* La2MnAlO6 (C2/m, monoclinic): r2SCAN+U formation energy -3.33 eV/atom
* Li6CuFe2O10 (P-1, triclinic): r2SCAN+U formation energy -1.55 eV/atom
* HfPt2 (P63/mmc, hexagonal): GGA-PBE formation energy -1.02 eV/atom
* ordered Zr0.5Ti0.5B2 (Pbam, orthorhombic): r²SCAN formation energy -0.84 eV/atom
* PbPdF8 (P-1, triclinic): r²SCAN formation energy -1.70 eV/atom
* α-GaAsO4 (P3121, trigonal): GGA-PBE formation energy -1.47 eV/atom; vs measured: formation enthalpy = -240.6 kcal/mol (298 K)
* SiAsH (P3m1, trigonal): r²SCAN formation energy -0.05 eV/atom
* L21 Ru2MnSb: r2SCAN+rVV10 formation energy -0.26 eV/atom
* Mn3Si (Pm-3m, cubic): r²SCAN formation energy -0.23 eV/atom; vs measured: Mn3Si (Fm-3m): formation enthalpy = -103 kJ/mol (298 K)
* Cs2Hg3In3 (P-6m2): r²SCAN formation energy -0.20 eV/atom
* rock-salt SrS (Fm-3m): r²SCAN formation energy -2.46 eV/atom; vs measured: formation enthalpy = -472.4 kJ/mol (298 K)
* LaAlMo2O6 (C2/m): r²SCAN formation energy -2.62 eV/atom
* antiperovskite Sc3InN (Pm-3m): GGA-PBE formation energy -1.12 eV/atom
* Rb2NiCrCl6 (I4/mmm, tetragonal): r2SCAN+U+rVV10 formation energy -1.63 eV/atom
* LiScNiAl3 (Cmcm, orthorhombic): GGA-PBE formation energy -0.43 eV/atom
* YAgPb (P-62m, hexagonal): r²SCAN formation energy -0.50 eV/atom